Simulation summary

We ran scalar-relativistic MP2 on an isolated Al⁰–Y⁰ atom pair (lowest state found, impact parameter b = 0, vs. Ecm) (remark: not checked against measurements) and found that its apsis of the collision at 1000 eV is 0.507 Å and its apsis of the collision at 3000 eV is 0.3319 Å.